Simulation summary

CoNiB₂ (space group Amm2) by DFT (PBE) => density of electronic states g(E) within roughly 0.2 eV on either side of the Fermi level 0.516 states/eV per atom, average Fermi velocity 3.358 10⁵ m/s
Ag, (101̄0)-oriented film, about 7 Å thick, with Au for the outermost Ag by WC (remark: doubtful) => density of electronic states g(E) within roughly 0.2 eV on either side of the Fermi level 0.256 states/eV per atom
NbAs₂(100) slab (space group C2/m), 12.1 Å film by DFT (PBEsol) => density of electronic states g(E) within roughly 0.2 eV on either side of the Fermi level 0.456 states/eV per atom
NiSb2 (space group Pnnm), (100) surface, 10.4 Å film by DFT (PBE) => density of electronic states g(E) within roughly 0.2 eV on either side of the Fermi level 0.352 states/eV per atom
MgCuAl2 (space group Cmcm), (001) surface, 3.6 Å film by DFT (PBE) => density of electronic states g(E) within roughly 0.2 eV on either side of the Fermi level 0.823 states/eV per atom
WC-type MoN(112̄0) slab, 8.6 Å film by DFT (PBEsol) => density of electronic states g(E) within roughly 0.2 eV on either side of the Fermi level 0.623 states/eV per atom
ZrNbN2 (space group P-6m2) by r2SCAN meta-GGA => density of electronic states g(E) within roughly 0.2 eV on either side of the Fermi level 0.377 states/eV per atom, average Fermi velocity 4.266 10⁵ m/s
HfWNi₄(100) slab (space group C2/m), 7.8 Å film by DFT (PBEsol) => density of electronic states g(E) within roughly 0.2 eV on either side of the Fermi level 0.927 states/eV per atom
Ag₂In₅(001) slab (space group C2/m), 7.1 Å film by r2SCAN meta-GGA (remark: doubtful) => density of electronic states g(E) within roughly 0.2 eV on either side of the Fermi level 0.354 states/eV per atom
rock-salt InN(001) slab, 16.3 Å film by DFT (PBEsol) (remark: doubtful) => density of electronic states g(E) within roughly 0.2 eV on either side of the Fermi level 0.057 states/eV per atom
TaMo4, (0001) film, about 14 Å thick ({111} on the underlying cubic axes) by DFT-LDA => density of electronic states g(E) within roughly 0.2 eV on either side of the Fermi level 0.730 states/eV per atom
MoPt2-type VPt₂(001) slab, 16.8 Å film by DFT (PBEsol) => density of electronic states g(E) within roughly 0.2 eV on either side of the Fermi level 1.048 states/eV per atom
1T-TiSe₂ by DFT-LDA => density of electronic states g(E) within roughly 0.2 eV on either side of the Fermi level 0.327 states/eV per atom, average Fermi velocity 4.263 10⁵ m/s
CoNiGeSi (space group Pmm2), (110) surface, 8.9 Å film by r2SCAN meta-GGA => density of electronic states g(E) within roughly 0.2 eV on either side of the Fermi level 0.566 states/eV per atom
VNbC₂(112̄0) slab (space group P6̄m2), 8.8 Å film by r2SCAN meta-GGA => density of electronic states g(E) within roughly 0.2 eV on either side of the Fermi level 0.527 states/eV per atom
Co3Au (space group Pm-3m), (111) surface, 8.4 Å film by DFT (PBEsol) (remark: doubtful) => density of electronic states g(E) within roughly 0.2 eV on either side of the Fermi level 0.933 states/eV per atom, spin polarisation of the electronic states near the Fermi level -60.04 %